Simulation summary

| compound | space group | case | functional | remark | result |
|---|---|---|---|---|---|
| amorphous InGaZnO4 cooled from the melt at 270 K/ps | - | Ga atom (bonded to 4 O; 2.35 Å from the defect) at interstitial H (charge -1; as H on metal; nearest metals Zn at 1.6 Å, In at 2.1 Å, Ga at 2.3 Å, Ga at 2.9 Å and Ga at 3.0 Å) | LAK on r2SCAN geometries | such values missed their lab check; a learned potential made the glass; usually not the lowest form at this charge | quadrupole coupling C_Q of ⁷¹Ga 18.2 MHz |
| a parallel bilayer of WS2 in AbA BcB stacking | - | at -4% biaxial strain, sites lettered from the bottom, anions in capitals | rev-vdW-DF2 | not checked against measurements; sensitive to the choice of valence shells | interlayer spacing between the facing atomic planes 3.101 Å |
| H2 adsorbed on bare InP(110) | - | coverage 0.68 per nm², intact | RPBE-D3//r2SCAN+rVV10 | the same calculation in r2SCAN+rVV10 missed its lab check | adsorption energy (negative if bound) -0.07 eV |
| Cl at the Σ17 (410)[001] symmetric tilt grain boundary in fcc Cu | - | substituting for Cu, 1.26 solute atoms per nm² | r2SCAN + Landauer transport | this method missed its lab check on pure metals' clean boundaries; may not be converged | specific resistance added to the clean boundary's 0.177 fΩ m²; specific resistance 0.306 fΩ m²; mean electron reflection probability 25.8 %; Landauer conductance per area 0.8424 ×10¹⁵ S/m² |
| adsorbed HCl on Al/Rh-terminated RhAl(110) | - | - | rev-vdW-DF2 | some starts fell apart, so it may be short-lived | zero-point energy change on adsorption 0 eV; net Bader charge on the adsorbate -0.11 e; work function change on adsorption (one adsorbate per 1.01 nm²) 0.45 eV; highest harmonic wavenumber of the adsorbate 2240 cm-1 |
| pristine (-111) facet of m-HfO2 | - | F atom (in C4F5; bonded to C, and to Hf of the surface) of reacted hexafluorobutadiene (split into C4F5 (on Hf and O) and F (on Hf)), surface coverage 0.76 nm⁻² | r2SCAN+rVV10 | other products may be lower | bond length F-C 1.41 Å; bond length F-Hf (to the surface) 2.39 Å; height above the adsorbate-free surface's top heavy atom 1.4 Å |
| gaseous AlCl(OEt) | - | name: chloro(ethoxo)aluminium | PBE0-D3(BJ)//ωB97X-D3(BJ) | not checked against measurements | vertical ionization energy 8.61 eV; adiabatic ionization energy 7.23 eV; vertical electron affinity 1.36 eV; adiabatic electron affinity 1.86 eV; anion vertical detachment energy 2.37 eV |
| gas-phase ion-pair formation e⁻ + Ge(tBu)Cl3 → Ge(tBu)Cl2⁺ + Cl⁻ + e⁻ | - | - | r2SCAN-D4//ωB97X-D3(BJ) | not checked against measurements | thermochemical threshold energy at 0 K 7.74 eV |
| clean (0001) facet of Ru | - | reaction Ta(NMe2)5 → C10H29N5Ta* + H* (by C-H scission; Ta(NMe2)5 = pentakis(dimethylamido)tantalum), A = 1.01 nm², P = 10 Pa | transition-state theory on r2SCAN+rVV10 | this method missed its lab check on sticking probabilities; with estimated vibrations | log10 of the net rate per site in s⁻¹, ignoring competing reactions (150 °C) 4.1; log10 of the net rate per site in s⁻¹, ignoring competing reactions (250 °C) 4.1; log10 of the net rate per site in s⁻¹, ignoring competing reactions (350 °C) 4.0; log10 of the net rate per site in s⁻¹, ignoring competing reactions (450 °C) 4.0 |
| gas-phase reaction PdMe2(cod) → PdMe(cod) + Me | - | cod: 1,5-cyclooctadiene | a collision-limit estimate on ωB97M(2)//PBE0-D3(BJ) | not checked against measurements | log10 of an upper bound on the high-pressure rate constant in s⁻¹ (200 °C) -8.4; log10 of an upper bound on the high-pressure rate constant in s⁻¹ (300 °C) -3.6; log10 of an upper bound on the high-pressure rate constant in s⁻¹ (400 °C) -0.2 |
| uncovered (111) face of rhodium | - | surface Rh atom (bonded to 9 Rh, and to Al of the adsorbate; level with the adsorbate-free surface's top heavy atom; one of 2 alike) beside reacted AlMe2(OiPr) (split into C4H10AlO (on Rh) and CH3 (on Rh)), surface coverage 1.01 nm⁻² | r2SCAN+rVV10 | other products may be lower | shortest bond length Rh-Rh 2.63 Å; longest bond length Rh-Rh 2.75 Å; bond length Rh-Al (to the adsorbate) 2.48 Å |
| Ba interstitial in a-Si3N4 | - | most stable site in each amorphous cell, cell-averaged | r²SCAN | not checked against measurements; a learned potential made the glass; the guest binds to a flaw of the glass in some cells; a charge between them is left out, as it didn't stay on the guest | transition level above valence band (+2/0) 1.13 eV |
| gas-phase reaction MgEt2 + NH3 → MgEt(NH2) + C2H6 | - | - | CCSD(T)//PBE0-D3(BJ) | not checked against measurements; the barrier from the reactants' complex may be much higher | activation enthalpy at 298 K (one step, from separated reactants) 5.6 kJ/mol |
| amorphous indium-zinc oxide (2:1 In:Zn) | - | O atom (bonded to 3 In; 3.46 Å from the defect) at interstitial H (charge -1; as H on metal; nearest metals In at 1.8 Å, In at 1.9 Å, Zn at 2.9 Å, In at 3.0 Å and Zn at 3.4 Å) | HSE06 on r2SCAN geometries | such values missed their lab check; a learned potential made the glass; usually not the lowest form at this charge | quadrupole coupling C_Q of ¹⁷O 5.44 MHz |
| a-Si3N4 slab terminated by NH2 (4.3 nm⁻²) and NH (4.3 nm⁻²) | - | reaction N-H* + Ru(dmbd)(CO)3 → N-Ru(CO)3(dmbd·H)* (Ru(dmbd)(CO)3 = tricarbonyl(2,3-dimethylbutadiene)ruthenium), 1.16 nm² supercell | optB88-vdW//r2SCAN+rVV10 | not checked against measurements; its edge-sharing tetrahedra may be unusually reactive; one patch of a glass that a learned potential made; the slab has a lower form | reaction energy (from the separated reactants to the adsorbed products) 0.31 eV |
| Si-CH3-terminated amorphous SiO2 (4.1 groups per nm²) | - | reaction MoCl5 → MoCl4* + Cl* (opening one of the surface's Si-O bonds), A = 1.45 nm², P = 10 Pa | transition-state theory on optB88-vdW//r2SCAN+rVV10 | r2SCAN+rVV10 missed its lab check on sticking probabilities; may include the release of crowding strain; one patch of a glass that a learned potential made; the slab may have a lower form; with estimated vibrations | log10 of the rate constant of the reaction from the adsorbed state in s⁻¹ (250 °C) -6.0 |
| amorphous gallium-zinc oxide (5:1 Ga:Zn) | - | Ga atom (neighbours O at 1.90, 1.95, 1.96, 2.00, 2.02 and 2.05 Å; nearest metal Ga at 2.78 Å; 4.7 Å from the defect) at an O vacancy holding one H (charge 0; as H on metal; the missing O was bonded to 3 Ga; nearest metals Ga at 1.6 Å, Ga at 1.8 Å, Ga at 2.3 Å, Ga at 3.4 Å and Ga at 3.5 Å) | HSE06 on r2SCAN geometries | not checked against measurements; a learned potential made the glass; this method's Ga and In couplings were 30 to 70% too small in two measured radicals; the isotropic part lacks core polarization; this form is never the stable one in HSE06 | isotropic ⁶⁹Ga hyperfine coupling 62.4 MHz; principal ⁶⁹Ga hyperfine value (smallest in size) 59.6 MHz; principal ⁶⁹Ga hyperfine value (middle in size) 59.7 MHz; principal ⁶⁹Ga hyperfine value (largest in size) 67.9 MHz |
| clean (110) facet of Mo | - | bis(tert-butylimido)bis(dimethylamido)molybdenum adsorbed on a full inhibitor layer of ethanol (bound by EtOH → C2H5O* + ½ H2; 5.9 per nm²), less one molecule per cell,, A = 1.54 nm², P = 10 Pa | transition-state theory on rev-vdW-DF2//r2SCAN+rVV10 | not checked against measurements; the reference layer relaxed to a lower form; with estimated vibrations | log10 of the equilibrium fractional coverage by the intact molecule, ignoring reactions (250 °C) -10.4 |
| dissociative attachment of a free electron to MoO(NH2) (gas phase, products Mo(NH2)⁻ and O) | - | - | ωB97M-V//ωB97X-D3(BJ) | not checked against measurements | thermochemical threshold energy at 0 K 5.81 eV |
| cubic Si | Fd-3m | Si recoil, struck atom bonded to 4 Si, 144 atoms per cell, 0 K, momentum transfer along [0.72 1 0.27], 24° off the direction to a bonded atom, Si lying 2.1 Å downrange at a lateral offset of 1.0 Å | r2SCAN molecular dynamics | - | greatest kinetic energy of any other atom (after a recoil of 6.91 eV) 3.1 eV; greatest kinetic energy of any other atom (after a recoil of 8.29 eV) 3.5 eV; greatest kinetic energy of any other atom (after a recoil of 9.95 eV) 4.2 eV; greatest kinetic energy of any other atom (after a recoil of 11.9 eV) 5.1 eV; greatest kinetic energy of any other atom (after a recoil of 14.3 eV) 6.1 eV; greatest kinetic energy of any other atom (after a recoil of 17.2 eV) 7.2 eV |
| HfO2 in the polar orthorhombic Pca2₁ phase with Sr on 6.25% of the cation sublattice, layered by filling adjacent cation planes ⊥ b in turn, and charge-compensating vacancies on 3.12% of O sites | - | 0 GPa, relaxed Hf30Sr2O62 supercell, single domain, 1-axis on the long axis, 3-axis on the polarization vector as defined from cubic fluorite | HSE | not checked against measurements | elastic constant C44 88 GPa; elastic constant C55 64 GPa; elastic constant C66 106 GPa |
| the gas-phase dissociative ionization e⁻ + BCl(NH3) → BCl⁺ + NH3 + 2 e⁻ | - | - | CCSD(T)//ωB97X-D3(BJ) | not checked against measurements | thermochemical threshold energy at 0 K 10.15 eV |
| interstitial oxygen just below the aluminum-terminated (110) surface of Al3Ti | - | weakest-bound of 7 O_ads per cell (10.0 nm⁻²) taken to its lowest-energy site with depth between 2.15 and 5 Å, the rest remaining O_ads | rev-vdW-DF2 | the layer reconstructs the surface, and other reconstructions may be lower | vibrational frequency of O in the fixed host (lowest of three modes) 341 cm⁻¹; vibrational frequency of O in the fixed host (middle of three modes) 365 cm⁻¹; vibrational frequency of O in the fixed host (highest of three modes) 426 cm⁻¹ |
| the aqueous cleavage of the Si-N bond of SiH(OH)2-NHSiH3 (a cluster model of silicon nitride) by F⁻ | - | 3 further explicit waters, etchant at 1 mol/L, associative path | PBE0-D3(BJ)/SMD//B3LYP-D4 | this method missed its lab check; ωB97M-V's Si-N barriers are far below those from measured etch rates | Gibbs energy barrier at 25 °C (largest rise from the reactants or any minimum reached first) 57.8 kJ/mol; log10 of the Eyring rate per bond in s⁻¹ (25 °C, 1 mol/L of etchant) 2.7 |
| polar orthorhombic (Pca21) Hf0.75Zr0.25O2 with Sr on 6.25% of the cation sites and compensating vacancies on 3.12% of the O sites | - | stress-free, one Hf23Zr7Sr2O62 SQS, monodomain, 1 = long axis, 3 = polarization direction with fluorite as the nonpolar reference | r2SCAN+rVV10 | not checked against measurements | piezoelectric constant e33 -1.46 C/m²; piezoelectric constant e31 -1.26 C/m²; piezoelectric constant e32 -1.73 C/m²; piezoelectric constant e15 -0.26 C/m²; piezoelectric constant e24 0.51 C/m² |
| single N-for-O substitution in an amorphous oxide with cation composition In:Ga:Zn = 5:1:3 | - | nearest neighbors of the original O atom: Zn (1.99 Å), In (2.08 Å), Zn (2.12 Å), In (2.19 Å) | HISS | a learned potential made the glass; not checked against measurements, and a related check on crystals missed; one site in one model; may include the glass's own relaxation | transition level below conduction band (+1/-1) 0.95 eV; transition level above valence band (+1/-1) 2.12 eV |
| gas-phase dissociative ionization e⁻ + MoO2(OEt) → MoO2 + OEt⁺ (rearranged) + 2 e⁻ | - | - | CCSD(T)//ωB97X-D3(BJ) | not checked against measurements; some of this molecule's thresholds have a large triples correction | thermochemical threshold energy at 0 K 10.91 eV |
| organosilicate glass (SiCOH) with two methyl groups to three Si (modelled as Si27C18O45H54) | - | reaction Si-O + H2O → Si-OH + H-O of one molecule with one Si-O bond, at one 1.61 Å bond picked as typical, with the attacked Si bonded to 4 O, and the leaving O to 2 Si at an angle of 145° to the bond | rev-vdW-DF2 on r2SCAN+rVV10 geometries | barely checked against measurements; the glass is a bond-switching model; probably about 0.2 eV too low, to judge by coupled cluster on molecules | transition-state energy (relative to the free gas and the empty glass) 1.31 eV; activation barrier (from the molecule's lowest state beside the bond) 1.75 eV |
| a 2-atom W cluster on bare α-MoO3(010) | - | lowest form found, unreacted with the surface | HSE06+D3(BJ)//r2SCAN+rVV10 | the same calculation in r2SCAN+rVV10 missed its lab check; an atom lies within the surface; a much lower form may have been missed; rests on an intact structure that is metastable against reacting with the surface; the program warned about an electronic state | binding energy per atom against isolated adatoms (positive if bound) -0.81 eV; energy to detach one atom as an isolated adatom -1.62 eV |
| L12 Al3Sc(111) / about 5 Å of melt-quenched TaN / L12 Al3Sc(111) junction | - | energy minimum of 3 small configurations, bottom-up stacking, close-packed rows parallel, lead orientations aligned | LAK + Landauer transport | the same calculation in r2SCAN missed its lab check on sharp joins of pure metals; a learned potential made the glass; the film has reacted with the leads | specific resistance 3.86 fΩ m²; mean electron reflection probability 67.6 %; Landauer conductance per area 0.1751 ×10¹⁵ S/m² |
| zinc-blende GaAs | - | hydrogen on the arsenic site (HAs), uncharged defect, hydrogen relaxed away from the ideal site, effectively an interstitial with an adjacent vacancy | HSE06 (partly with r2SCAN force constants) + T-matrix and Boltzmann transport | the same calculation in r2SCAN missed its lab check; from a small supercell, whose images affect the defect strongly; rough, as an atom is too loosely held to be harmonic | lattice thermal conductivity at 300 K (1e17 defects/cm³) 45.9 W/(m K); lattice thermal conductivity at 300 K (1e18 defects/cm³) 43.4 W/(m K); lattice thermal conductivity at 300 K (1e19 defects/cm³) 31.7 W/(m K); lattice thermal conductivity at 300 K (1e20 defects/cm³) 13.5 W/(m K); lattice thermal conductivity at 300 K (1e21 defects/cm³) 4.03 W/(m K) |
| gas-phase dissociation As(vinyl)3 → As(vinyl)2 + C2H3 | - | - | r2SCAN-D4//ωB97X-D3(BJ) | not checked against measurements | bond dissociation energy at 0 K 2.52 eV |